DFT results

Formula & Case & Theory & Remark & Result \\
\hline
germanium substituting for aluminum at the Σ5 (310)[001] symmetric tilt grain boundary in θ-CuAl2 & area per solute atom of 0.91 nm² & DFT-PBEsol & not checked against measurements & ΔE_seg for the lowest-energy segregation site, bulk CuAl2 substitutional reference (negative = attractive) -0.17 eV \\
Sn substituting for Cu at the coincidence interface of Al-terminated θ-CuAl2(001) with TiN(001) & interfacial solute density of one atom per 0.72 nm², 1:4 surface cells in coincidence at 0°, TiN side strained by 0.3% and 0.3% & RPBE & not checked against measurements; an idealized interface, with no sites tried inside the TiN; the solute relaxes over 1 Å off that site & ΔE_seg for the lowest-energy segregation site, bulk CuAl2 substitutional reference (negative = attractive) -0.09 eV \\
Ni_Al at the Al-terminated θ-CuAl2(001)/O-terminated α-quartz SiO2(0001) coincidence interface & solute at an Al site, 1.7 Å from the interface plane, 1.08 nm² of interface per solute atom, matching 3:5 surface unit cells, rotated 15°, SiO2 at 3.5% and -0.4% strain & DFT-r2SCAN & not checked against measurements; an idealized interface, with no sites tried inside the SiO2; the partner has distorted; may depend strongly on the coverage; the solute relaxes over 1 Å off that site & bulk-to-segregation-site energy difference for the solute, substitutional in bulk CuAl2 as reference (negative = exothermic segregation) -0.79 eV \\
Si substituting for Cu at the metastable form of the coincidence interface of Al-terminated θ-CuAl2(001) with N-terminated WC-type TaN(0001) & interfacial solute density of one atom per 1.08 nm², 3:15 surface cells in coincidence at 15°, TaN side strained by 0.1% and -3.7% & DFT-r2SCAN & not checked against measurements; an idealized interface, with no sites tried inside the TaN; the clean interface may be only metastable; a lower structure may exist & ΔE_seg for the lowest-energy segregation site, bulk CuAl2 substitutional reference (negative = attractive) -0.48 eV \\